Sn2GeAs4 (Pc) by r2SCAN+rVV10 => computed lowest direct bandgap 0.26 eV